Simulation summary

C in an interstitial position (C_i) in ZB indium phosphide (1×10^20 uncharged defects per cm³, each with 2 unpaired electrons) was studied in HSE06 (partly with r2SCAN force constants) + T-matrix and Boltzmann transport (remark: the same calculation in r2SCAN missed its lab check; leaves out scattering by the defect's spin or reorientation; rough, as an atom is too loosely held to be harmonic), where its reduction in lattice thermal conductivity at 300 K equals 64 % and its defect-induced thermal resistivity at 300 K equals 25 m K/kW.

Within r2SCAN + T-matrix and Boltzmann transport, Pt in an interstitial position (Pt_i) in zincblende GeSi (F-43m, No. 216) (ordered host, 1×10²⁰ defects per cm³ in charge state 0) (remark: this method missed its lab check; may not be converged in the phonon mesh; the real, disordered material conducts heat much less well; rough, as an atom is too loosely held to be harmonic) is found to have a reduction in lattice thermal conductivity at 300 K of 78 % and a defect-induced thermal resistivity at 300 K of 28 m K/kW.

H in an interstitial position (H_i) in rutile germanium dioxide (defects of charge +1 at 1×10²⁰ cm⁻³, no scattering by free electrons or holes, mean over crystal directions) was studied in HSE06 (partly with r2SCAN force constants) + T-matrix and Boltzmann transport (remark: the same calculation in r2SCAN missed its lab check on dopants that give free carriers; the defect's scattering is probably a little low), where its reduction in lattice thermal conductivity at 300 K equals 7.7 % and its defect-induced thermal resistivity at 300 K equals 1.6 m K/kW.

Within r2SCAN + T-matrix and Boltzmann transport, Co in an interstitial position (Co_i) in wurtzite aluminum nitride (q = +1, S = 2/2, n_def = 1×10²⁰ cm⁻³, without phonon–carrier scattering, orientational average) (remark: this method missed its lab check on dopants that give free carriers; the defect's scattering is probably a little low; leaves out scattering by the defect's spin or reorientation) is found to have a reduction in lattice thermal conductivity at 300 K of 55 % and a defect-induced thermal resistivity at 300 K of 3.5 m K/kW.

O on Te's site in ZnTe (F-43m) (neutral, O relaxed off the site, 1e20 defects/cm³) was studied in HSE06 (partly with r2SCAN force constants) + T-matrix and Boltzmann transport (remark: the same calculation in r2SCAN missed its lab check), where its reduction in lattice thermal conductivity at 300 K equals 55 % and its defect-induced thermal resistivity at 300 K equals 67 m K/kW.

Fe substituting for Si (Fe_Si) in 4H-silicon carbide (P63mc, No. 186) (hexagonal Si position in the 4H lattice, charge q = +2, 2 unpaired e⁻, free-carrier scattering omitted, defects at 1E20/cm3, directional avg.) was studied in PBEsol (partly with r2SCAN force constants) + T-matrix and Boltzmann transport (remark: the same calculation in r2SCAN missed its lab check on dopants that give free carriers; the defect's scattering is probably a little low; leaves out scattering by the defect's spin or reorientation; from a small supercell, whose images affect the defect strongly; sensitive to a small gap between the defect's levels), where its reduction in lattice thermal conductivity at 300 K equals 48 % and its defect-induced thermal resistivity at 300 K equals 2.2 m K/kW.

Sr substituting for In (Sr_In) in ZnInGaO4 (indium gallium zinc oxide) (R3m, No. 160) (ordered host, defect charge -1, defect density 1E20/cm³, carrier scattering of phonons omitted, direction-averaged) was studied in PBEsol (partly with r2SCAN force constants) + T-matrix and Boltzmann transport (remark: the same calculation in r2SCAN missed its lab check on dopants that give free carriers; the defect's scattering is probably a little low; the real, disordered material conducts heat much less well; probably a little high, from the phonon mesh), where its reduction in lattice thermal conductivity at 300 K equals 6.4 % and its defect-induced thermal resistivity at 300 K equals 3.0 m K/kW.

A substitutional Zn dopant (Zn_C) in cubic diamond (carbon) (1×10^20 uncharged defects per cm³, each with 2 unpaired electrons) was studied in HSE06 (partly with r2SCAN force constants) + T-matrix and Boltzmann transport (remark: the same calculation in r2SCAN missed its lab check; leaves out scattering by the defect's spin or reorientation; rough, as its spin state depends on the k-points), where its reduction in lattice thermal conductivity at 300 K equals 86 % and its defect-induced thermal resistivity at 300 K equals 2.4 m K/kW.

Vanadium substituting for Ga in monoclinic gallium oxide (direction-averaged, octahedral Ga position, defect charge +2, N_defect = 1 x 10^20 cm^-3, carrier scattering of phonons omitted) was studied in PBEsol (partly with r2SCAN force constants) + T-matrix and Boltzmann transport (remark: the same calculation in r2SCAN missed its lab check on dopants that give free carriers; the defect's scattering is probably a little low; the change in the bonds probably reaches beyond the atoms calculated; probably a little high, from the phonon mesh), where its reduction in lattice thermal conductivity at 300 K equals 20 % and its defect-induced thermal resistivity at 300 K equals 15 m K/kW.

Within r2SCAN + T-matrix and Boltzmann transport, Fe in an interstitial position (Fe_i) in beta-silicon nitride (q = +2, S = 4/2, n_def = 1×10²⁰ cm⁻³, without phonon–carrier scattering, orientational average) (remark: this method missed its lab check on dopants that give free carriers; the defect's scattering is probably a little low; leaves out scattering by the defect's spin or reorientation; this method makes the pure crystal's conductivity far too high; a defect's relative effect may be much too large; rough, as an atom is too loosely held to be harmonic) is found to have a reduction in lattice thermal conductivity at 300 K of 34 %.

B in an interstitial position (B_i) in zincblende aluminum phosphide (F-43m, No. 216) (defects of charge +1 at 1 × 10²⁰ cm⁻³, no scattering by free electrons or holes) was studied in HSE06 (partly with r2SCAN force constants) + T-matrix and Boltzmann transport (remark: the same calculation in r2SCAN missed its lab check on dopants that give free carriers; the defect's scattering is probably a little low; from a small supercell, whose images affect the defect strongly), where its reduction in lattice thermal conductivity at 300 K equals 55 % and its defect-induced thermal resistivity at 300 K equals 12 m K/kW.

Ta substituting for Ga (Ta_Ga) in cubic gallium arsenide (defects of charge +2 at 1 × 10²⁰ cm⁻³, no scattering by free electrons or holes) was studied in r2SCAN + T-matrix and Boltzmann transport (remark: this method missed its lab check on dopants that give free carriers; the defect's scattering is probably a little low), where its reduction in lattice thermal conductivity at 300 K equals 51 % and its defect-induced thermal resistivity at 300 K equals 25 m K/kW.

La on In's site in wurtzite InN (P63mc) (neutral, 1e20 defects/cm³, averaged over directions) was studied in r2SCAN + T-matrix and Boltzmann transport (remark: this method missed its lab check), where its reduction in lattice thermal conductivity at 300 K equals 43 % and its defect-induced thermal resistivity at 300 K equals 6.3 m K/kW.

Within r2SCAN + T-matrix and Boltzmann transport, a substitutional Ir dopant (Ir_Ge) in diamond-cubic germanium (Fd-3m, No. 227) (1 × 10²⁰ cm⁻³ neutral defects, each with 1 unpaired spin) (remark: this method missed its lab check; leaves out scattering by the defect's spin or reorientation) is found to have a reduction in lattice thermal conductivity at 300 K of 51 % and a defect-induced thermal resistivity at 300 K of 17 m K/kW.

Cl on N's site in BN (F-43m) (neutral, 1e20 defects/cm³) was studied in HSE06 (partly with r2SCAN force constants) + T-matrix and Boltzmann transport (remark: the same calculation in r2SCAN missed its lab check; from a small supercell, whose images affect the defect strongly), where its reduction in lattice thermal conductivity at 300 K equals 57 % and its defect-induced thermal resistivity at 300 K equals 1.5 m K/kW.

Na in an interstitial position (Na_i) in wurtzite gallium nitride (defects of charge +1 at 1×10²⁰ cm⁻³, no scattering by free electrons or holes, mean over crystal directions) was studied in HSE06 (partly with r2SCAN force constants) + T-matrix and Boltzmann transport (remark: the same calculation in r2SCAN missed its lab check on dopants that give free carriers; the defect's scattering is probably a little low), where its reduction in lattice thermal conductivity at 300 K equals 39 % and its defect-induced thermal resistivity at 300 K equals 2.6 m K/kW.